SnGe₄O₉ (C2) / r2SCAN / frequency ω of the strongest infrared-active mode 777 cm-1 / highest infrared intensity among the vibrational modes 1394 km/mol / ΣI_IR 10338 km/mol / highest infrared-active longitudinal optical mode frequency 988 cm-1
BiYS₃ (P2₁/m) / r2SCAN+rVV10 and r2SCAN / frequency ω of the strongest infrared-active mode 169 cm-1 / highest infrared intensity among the vibrational modes 847 km/mol / ΣI_IR 2698 km/mol / highest infrared-active longitudinal optical mode frequency 319 cm-1